DFT results

Q: What does the study of doping limits (r²SCAN, against HSE06's band edges) give for CsHoSiS4 (P212121)?
A: The upper limit of the Fermi level under n-type doping, measured down from the CBM is 0.73 eV and the p-type doping limit above the VBM is -0.01 eV.

Q: What does the study of doping limits (r²SCAN+rVV10, against HSE06's band edges) give for AgGaTeSe (I212121)?
A: The upper limit of the Fermi level under n-type doping, measured down from the CBM is 0.45 eV, the p-type doping limit above the VBM is -0.07 eV and the doping limit (lesser of n-type and p-type) is -0.07 eV.

Q: What does the study of doping limits (r²SCAN, against HSE06's band edges) give for CaAs2O6 (P-31m)?
A: The upper limit of the Fermi level under n-type doping, measured down from the CBM is 0.77 eV and the p-type doping limit above the VBM is 1.50 eV.

Q: What does the study of doping limits (r²SCAN+rVV10, against HSE06's band edges) give for Y2ZnSe4 (Fd-3m)?
A: The upper limit of the Fermi level under n-type doping, measured down from the CBM is -1.00 eV and the p-type doping limit above the VBM is 0.26 eV.

Task: estimate the the study of doping limits (r²SCAN, against HSE06's band edges) result for SrSc2O4 (Cmcm).
Answer: upper limit of the Fermi level under n-type doping, measured down from the CBM -0.80 eV and p-type doping limit above the VBM 0.72 eV

Task: estimate the the study of doping limits (r²SCAN, against HSE06's band edges) result for BeAl2GeN4 (I-42m).
Answer: upper limit of the Fermi level under n-type doping, measured down from the CBM 1.41 eV and p-type doping limit above the VBM 2.18 eV

Task: estimate the the study of doping limits (r²SCAN, against HSE06's band edges) result for Li3PS4 (I-42m).
Answer: upper limit of the Fermi level under n-type doping, measured down from the CBM 1.60 eV and p-type doping limit above the VBM 0.82 eV

Task: estimate the the study of doping limits (r²SCAN+rVV10, against HSE06's band edges) result for GeSi7 (P-43m).
Answer: upper limit of the Fermi level under n-type doping, measured down from the CBM -1.33 eV and p-type doping limit above the VBM -1.44 eV

Q: What does the study of doping limits (r²SCAN+rVV10, against HSE06's band edges) give for antifluorite Be2C?
A: The upper limit of the Fermi level under n-type doping, measured down from the CBM is 0.35 eV, the p-type doping limit above the VBM is -0.77 eV and the higher of the two doping limits, each measured into the gap from its band edge is 0.35 eV.

Q: What does the study of doping limits (r²SCAN, against HSE06's band edges) give for Hg3BeSe4 (I-42m)?
A: The upper limit of the Fermi level under n-type doping, measured down from the CBM is -0.45 eV, the p-type doping limit above the VBM is -0.05 eV and the doping limit (lesser of n-type and p-type) is -0.45 eV.

Q: What does the study of doping limits (r²SCAN, against HSE06's band edges) give for Cu2GaBSe4 (I-4)?
A: The upper limit of the Fermi level under n-type doping, measured down from the CBM is 1.42 eV and the p-type doping limit above the VBM is -0.45 eV.

Q: What does the study of doping limits (r²SCAN, against HSE06's band edges) give for hexagonal antiperovskite Ba3SbN?
A: The upper limit of the Fermi level under n-type doping, measured down from the CBM is -0.30 eV and the p-type doping limit above the VBM is 0.28 eV.